Computed values

hydroxylated α-quartz SiO₂(10-10) with 7.6 vicinal Si–OH per nm², band of the O-H stretch of hydrogen-bonded OH bonded to Hf and Si (the higher in wavenumber of 2 such; one mode per cell) at the reacting site after the step O-H* + HfCl4 → O-HfCl3* + HCl, supercell cross-section 1.3 nm²
functional: GGA-PBEsol
remark: the product may have lower forms
average bond length for the stretching mode: 0.993 angstrom